Task: estimate the rev-vdW-DF2 result for CuF adsorbed on Cu(111).
Answer: shortest Cu(adsorbate)–Cu(surface) bond length 2.35 angstrom, minimum adsorbate–surface F–Cu distance 2.07 angstrom and copper–fluorine bond length in the adsorbate 1.93 angstrom